Q: What does GGA-PBEsol give for trigonal Sb4TeSe (P-3m1) (+1.5% uniaxial strain parallel to [0001]) (remark: doubtful)?
A: The N(E) within ~0.4 eV of EF is 0.436 states/eV per atom.

Task: estimate the GGA-PBE result for tetragonal In2CO (P4/mmm).
Answer: N(E) within ~0.4 eV of EF 0.160 states/eV per atom and energy per atom referenced to the R-3m atomic arrangement -52.51 meV atom⁻¹

Q: What does r²SCAN give for TaNbN2 (Cm) (-3% biaxial strain in the (010) plane)?
A: The N(E) within ~0.4 eV of EF is 0.455 states/eV per atom, the elastic strain energy is 19.94 meV atom⁻¹ and the avg. in-plane stress (+ = tension) is -7.277 GPa.

Q: What does GFN1-xTB (tight binding) give for B2NP (P3m1) (at 2 GPa)?
A: The N(E) within ~0.4 eV of EF is 0.200 states/eV per atom.